DFT results

Compound & System & Functional & Remark & Result \\
\hline
amorphous Al$_{2}$O$_{3}$ surface with an OH density of 7.2 nm⁻² & reaction O-H* + MoO2Cl2 → O-MoO2Cl* + HCl at a full inhibitor layer of octylphosphonic acid (bound by OctPO3H2 → OctPO3H2*; 4.5 per nm²), 1.11 nm² cell, gas at 10 Pa & transition-state theory on optB88-vdW//r2SCAN+rVV10 & not checked against measurements; an unconfirmed saddle; one patch of a glass that a learned potential made; the reference layer relaxed to a lower form; the slab has a lower form; with estimated vibrations & base-10 logarithm of the unimolecular rate constant from the adsorbed state in s⁻¹ at 400 °C -5.6 \\
amorphous HfO$_{2}$ surface with an OH density of 6.7 nm⁻² & reaction [CH3S]* + HfCl4 → Cl* + [CH3S]HfCl3 at a full inhibitor layer of methanethiol (bound by MeSH + OH* → CH3S* + H2O; 3.3 per nm²), 1.19 nm² cell, gas at 10 Pa & transition-state theory on ωB97M-V//r2SCAN+rVV10 & not checked against measurements; from a constrained structure, not a true saddle; one patch of a glass that a learned potential made; the constraint may raise the top; the products lie above the transition state; with estimated vibrations & base-10 logarithm of the unimolecular rate constant from the adsorbed state in s⁻¹ at 250 °C 1.8 \\
clean W(110) & reaction [C2H3O2]* + HfCp(OMe)3 → OMe* + [C2H3O2]Hf(C5H5)(OMe)2* (HfCp(OMe)3 = (cyclopentadienyl)trimethoxohafnium) at a full inhibitor layer of acetic acid (bound by AcOH → C2H3O2* + ½ H2; 7.4 per nm²), less one molecule per cell,, 1.48 nm² cell, gas at 10 Pa & transition-state theory on rev-vdW-DF2//r2SCAN+rVV10 & not checked against measurements; from a constrained structure, not a true saddle; with estimated vibrations & base-10 logarithm of the unimolecular rate constant from the adsorbed state in s⁻¹ at 250 °C -40.9 \\
Si(100)-2×1 fully covered by H–Si–Si–NH$_{2}$ dimers with the same orientation along the row & reaction Si-H* + MoO2Cl2 → Si-(MoO2Cl2·H)*, 1.18 nm² cell, gas at 10 Pa & transition-state theory on optB88-vdW//r2SCAN+rVV10 & r2SCAN+rVV10 missed its lab check on sticking probabilities; an approximate top, which may be no true saddle & base-10 logarithm of the unimolecular rate constant from the adsorbed state in s⁻¹ at 250 °C 4.8 \\
clean Ru(0001) & reaction Ru(tmm)(CO)3 → C7H5O3Ru* + H* (by C-H scission; Ru(tmm)(CO)3 = tricarbonyl(trimethylenemethane)ruthenium) at a full inhibitor layer of benzoic acid (bound by PhCOOH → C7H5O2* + ½ H2; 1.9 per nm²), 1.57 nm² cell, gas at 10 Pa & transition-state theory on rev-vdW-DF2//r2SCAN+rVV10 & not checked against measurements; the inhibitors move aside, over an unknown barrier; with estimated vibrations & base-10 logarithm of the unimolecular rate constant from the adsorbed state in s⁻¹ at 250 °C -5.1 \\
clean Cu(111) & reaction HfCp(NMe2)3 → Hf(C5H5)(NMe2)2* + NMe2* (HfCp(NMe2)3 = (cyclopentadienyl)tris(dimethylamido)hafnium) at a full inhibitor layer of butanoic acid (bound by nPrCOOH → C4H7O2* + ½ H2; 6.1 per nm²), 1.48 nm² cell, gas at 10 Pa & transition-state theory on optB88-vdW//r2SCAN+rVV10 & not checked against measurements; a structure isn't fully relaxed; a surface atom is drawn up, over an unknown barrier; from a constrained structure, not a true saddle; its electronic state is in doubt; with estimated vibrations & base-10 logarithm of the unimolecular rate constant from the adsorbed state in s⁻¹ at 250 °C -22.8 \\
clean Mo(110) & reaction [C6H13S]* + Mo(CO)6 → [C6H13S]Mo(CO)5* + CO at a full inhibitor layer of hexanethiol (bound by HexSH → C6H13S* + ½ H2; 5.9 per nm²), 1.54 nm² cell, gas at 10 Pa & transition-state theory on rev-vdW-DF2//r2SCAN+rVV10 & not checked against measurements; from a constrained structure, not a true saddle; the top may be a constrained point on the way into the layer; with estimated vibrations & base-10 logarithm of the unimolecular rate constant from the adsorbed state in s⁻¹ at 250 °C -48.3 \\
hydroxylated wurtzite ZnO(0001) (5.6 bridging OH/nm²) & reaction MoCl5 → MoCl4* + Cl* at a full inhibitor layer of aniline (bound by aniline + OH* → C6H6N* + H2O; 4.9 per nm²), 1.44 nm² cell, gas at 10 Pa & transition-state theory on optB88-vdW//r2SCAN+rVV10 & not checked against measurements; a structure isn't fully relaxed; from a constrained structure, not a true saddle; the adsorbed precursor is ionized, so this holds only at about one per cell; the polar slab has an unscreened field; with estimated vibrations & base-10 logarithm of the unimolecular rate constant from the adsorbed state in s⁻¹ at 400 °C -41.4 \\
a-MoO$_{3}$ with 4.1 OH/nm² (Mo native oxide model) & reaction O-[C4H12NSi]* + MoCl5 → O-MoCl4* + [C4H12NSi]Cl at a full inhibitor layer of bis(dimethylamino)dimethylsilane (bound by SiMe2(NMe2)2 + H* → SiC4H12N* + C2H7N; 2.0 per nm²), less one molecule per cell,, 1.46 nm² cell, gas at 10 Pa & transition-state theory on optB88-vdW//r2SCAN+rVV10 & not checked against measurements; an unconfirmed saddle; one patch of a glass that a learned potential made; with estimated vibrations & base-10 logarithm of the unimolecular rate constant from the adsorbed state in s⁻¹ at 400 °C 0.4 \\
bare TiN(100) & reaction [C3H7O]* + Ru(tmm)(CO)3 → [C3H7O]Ru(tmm)(CO)2* + CO (Ru(tmm)(CO)3 = tricarbonyl(trimethylenemethane)ruthenium) at a full inhibitor layer of isopropanol (bound by iPrOH → C3H7O* + ½ H2; 5.0 per nm²), less one molecule per cell,, 1.78 nm² cell, gas at 10 Pa & transition-state theory on rev-vdW-DF2//r2SCAN+rVV10 & not checked against measurements; from a constrained structure, not a true saddle; its electronic state is in doubt; other bonds change too; with estimated vibrations & base-10 logarithm of the unimolecular rate constant from the adsorbed state in s⁻¹ at 250 °C -24.7 \\
amorphous SiO2 with 4.1 OH per nm², carrying the product of O-H* + Mo(MeCp)(CO)2(NO) → O-Mo(CO)2(NO)* + MeCpH & reaction Mo(CO)2(NO)* + H2 → MoH(CO)2(NO)* + H* (with that H on an atom that held the fragment), 1.45 nm² cell, gas at 10 Pa & transition-state theory on rev-vdW-DF2//r2SCAN+rVV10 & not checked against measurements; one patch of a glass that a learned potential made; the slab has a lower form; with estimated vibrations & base-10 logarithm of the unimolecular rate constant from the adsorbed state in s⁻¹ at 250 °C 4.1 \\
hydroxylated m-ZrO$_{2}$(-111) with 4.5 bridging OH/nm² & reaction Zr(NMe2)4 → Zr(NMe2)4* (between the inhibitors; Zr(NMe2)4 = tetrakis(dimethylamido)zirconium) at a full inhibitor layer of butanethiol (bound by BuSH + OH* → C4H9S* + H2O; 3.0 per nm²), less one molecule per cell,, 1.33 nm² cell, gas at 10 Pa & transition-state theory on HSE06-D3(BJ)//r2SCAN+rVV10 & not checked against measurements; a lower path may exist; from a constrained structure, not a true saddle; the top may be a constrained point on the way into the layer; with estimated vibrations & base-10 logarithm of the unimolecular rate constant from the adsorbed state in s⁻¹ at 250 °C 7.4 \\
unpassivated (010)-oriented NiSi (Pnma axes, with b the smallest lattice constant) & reaction Hf(NEtMe)4 → Hf(NEtMe)3* + NEtMe* (with further changes of bonds; Hf(NEtMe)4 = tetrakis(ethylmethylamido)hafnium), 2.26 nm² cell, gas at 10 Pa & transition-state theory on optB88-vdW//r2SCAN+rVV10 & r2SCAN+rVV10 missed its lab check on sticking probabilities; other bonds change too; the saddle may be that of another motion; the slab has a lower form; with estimated vibrations & base-10 logarithm of the unimolecular rate constant from the adsorbed state in s⁻¹ at 250 °C 1.5 \\
amorphous Si3N4 with 4.3 NH2 and 4.3 NH per nm² & reaction [C6H5O]* + Ru(EtCp)2 → EtCp* + [C6H5O]Ru(EtCp) (Ru(EtCp)2 = bis(ethylcyclopentadienyl)ruthenium) at a full inhibitor layer of phenol (bound by phenol → C6H5O* + H*; 1.7 per nm²), less one molecule per cell,, 1.16 nm² cell, gas at 10 Pa & transition-state theory on rev-vdW-DF2//r2SCAN+rVV10 & not checked against measurements; from a constrained structure, not a true saddle; its edge-sharing tetrahedra may be unusually reactive; one patch of a glass that a learned potential made; the slab has a lower form; with estimated vibrations & base-10 logarithm of the unimolecular rate constant from the adsorbed state in s⁻¹ at 250 °C -37.2 \\
H-terminated Si$_{0.5}$Ge$_{0.5}$(100)-(2×1) (one H per dimer atom) & reaction MoF6 → MoF5* + F* (opening one of the surface's Si-Ge bonds), 1.22 nm² cell, gas at 10 Pa & transition-state theory on rev-vdW-DF2//r2SCAN+rVV10 & this method missed its lab check on sticking probabilities; a spin crossing wasn't calculated; an electron probably moves on adsorption; from a constrained structure, not a true saddle; its electronic state is in doubt; one random arrangement of the alloy; the path was followed in a higher electronic state; with estimated vibrations & base-10 logarithm of the unimolecular rate constant from the adsorbed state in s⁻¹ at 250 °C 1.2 \\
amorphous Ta$_{2}$O$_{5}$ at an OH density of 4.7 per nm² with adsorbed Mo(cht)(CO)$_{2}$*, formed by loss of CO from Mo(cht)(CO)$_{3}$ & reaction Mo(cht)(CO)2* + H2 → Mo(cht)(CO)(H2)* + CO, 1.27 nm² cell, gas at 10 Pa & transition-state theory on rev-vdW-DF2//r2SCAN+rVV10 & not checked against measurements; one patch of a glass that a learned potential made; the ligand could probably leave far faster unaided; the slab has a lower form; with estimated vibrations & base-10 logarithm of the unimolecular rate constant from the adsorbed state in s⁻¹ at 250 °C -2.5 \\
wurtzite CoO(0001) with 5.7 bridging OH per nm² (a model of cobalt's native oxide) & reaction C3H9Si* + H2O → C3H10OSi + H* at a full inhibitor layer of (dimethylamino)trimethylsilane (bound by SiMe3(NMe2) + H* → SiC3H9* + C2H7N; 2.8 per nm²), 1.40 nm² cell, gas at 10 Pa & transition-state theory on HSE06-D3(BJ)//r2SCAN+rVV10 & r2SCAN+rVV10 missed its lab check on layers' densities and losses; a higher saddle may lie on the way; a lower path may exist; includes a rearrangement of the surface; the saddle covers only part of the step; with estimated vibrations & base-10 logarithm of the unimolecular rate constant from the adsorbed state in s⁻¹ at 250 °C -0.9 \\
rutile SnO$_{2}$(110) terminated by 4.7 terminal and 4.7 bridging OH groups per nm² & reaction O-[C3H9Si]* + MoCl5 → O-MoCl4* + [C3H9Si]Cl at a full inhibitor layer of (dimethylamino)trimethylsilane (bound by SiMe3(NMe2) + H* → SiC3H9* + C2H7N; 2.3 per nm²), 1.29 nm² cell, gas at 10 Pa & transition-state theory on HSE06-D3(BJ)//r2SCAN+rVV10 & not checked against measurements; from a constrained structure, not a true saddle; sensitive to the slab's thickness; with estimated vibrations & base-10 logarithm of the unimolecular rate constant from the adsorbed state in s⁻¹ at 400 °C -8.8 \\
clean Rh(111) & reaction [C4H9S]* + Ru(EtCp)2 → EtCp* + [C4H9S]Ru(EtCp) (Ru(EtCp)2 = bis(ethylcyclopentadienyl)ruthenium) at a full inhibitor layer of butanethiol (bound by BuSH → C4H9S* + ½ H2; 7.0 per nm²), less one molecule per cell,, 0.99 nm² cell, gas at 10 Pa & transition-state theory on rev-vdW-DF2//r2SCAN+rVV10 & not checked against measurements; an inhibitor lifts off the surface, over an unknown barrier; from a constrained structure, not a true saddle; its electronic state is in doubt; r2SCAN+rVV10's magnetism here may be an artefact; the reference layer relaxed to a lower form; with estimated vibrations & base-10 logarithm of the unimolecular rate constant from the adsorbed state in s⁻¹ at 250 °C -55.6 \\
N-MoOCl$_{3}$* on AlN(0001) (surface Al terminated by 75% NH$_{2}$ and 25% NH$_{3}$), formed by reaction of MoOCl$_{4}$ with N-H* and elimination of HCl & reaction MoOCl3* + H2 → MoHCl3(OH)*, 1.00 nm² cell, gas at 10 Pa & transition-state theory on rev-vdW-DF2//r2SCAN+rVV10 & not checked against measurements; the polar slab has an unscreened field; the precursor's own reaction is doubtful; with estimated vibrations & base-10 logarithm of the unimolecular rate constant from the adsorbed state in s⁻¹ at 250 °C -7.3 \\
bare cubic TaN(100), distorted & reaction MoO2Br2 → MoOBr2* + O*, 1.54 nm² cell, gas at 10 Pa & transition-state theory on optB88-vdW//r2SCAN+rVV10 & r2SCAN+rVV10 missed its lab check on sticking probabilities; a higher saddle may lie on the way; its electronic state is in doubt; other bonds change too; the ideal slab's distortion is peculiar to this cell; the saddle may be that of another motion; with estimated vibrations & base-10 logarithm of the unimolecular rate constant from the adsorbed state in s⁻¹ at 250 °C 2.4 \\
clean Co(0001) & reaction [C5H14NSi]* + CoCp(CO)2 → C5H5* + [C5H14NSi]Co(CO)2* (CoCp(CO)2 = dicarbonyl(cyclopentadienyl)cobalt) at a full inhibitor layer of (dimethylamino)trimethylsilane (bound by SiMe3(NMe2) → SiC5H14N* + ½ H2; 2.0 per nm²), 1.47 nm² cell, gas at 10 Pa & transition-state theory on optB88-vdW//r2SCAN+rVV10 & not checked against measurements; from a constrained structure, not a true saddle; with estimated vibrations & base-10 logarithm of the unimolecular rate constant from the adsorbed state in s⁻¹ at 250 °C -15.1 \\
a-TiO$_{2}$ (4.1 OH/nm²) bearing O-Ru(C$_{6}$H$_{6}$)(chd·H)* formed by O-H* + Ru(C$_{6}$H$_{6}$)(chd) → O-Ru(C$_{6}$H$_{6}$)(chd·H)* & reaction Ru(C6H6)(chd·H)* + H2 → RuH(C6H6)(chd·H)* + H* (with that H on an atom that held the fragment), 1.46 nm² cell, gas at 10 Pa & transition-state theory on rev-vdW-DF2//r2SCAN+rVV10 & not checked against measurements; a lower path may exist; one patch of a glass that a learned potential made; with estimated vibrations & base-10 logarithm of the unimolecular rate constant from the adsorbed state in s⁻¹ at 250 °C 1.7 \\